Simulation summary

We ran r²SCAN on LuBi2ReO8 (space group C2) and found that its magnetic moment is 0.00 μB per atom.
When WNiP2 (space group P63/mmc) (element: Ni) is calculated with r2SCAN, harmonic, the r2SCAN rms vibrational amplitude of Ni per Cartesian direction at 298 K is 0.07 Å.
When V2ZrH3 (space group C2, no. 5) is calculated with r²SCAN, the frequency of the lowest-lying optical mode is 151 1/cm, the frequency of the highest optical mode at q = 0 neglecting LO–TO splitting is 1523 1/cm and the vibrational frequency of hydrogen moving in phase with its own copies is 1271 1/cm.
When LiZr3P4 (space group Cmmm) is calculated with GGA-PBEsol, the average volume per atom is 17.9 Å³ per atom.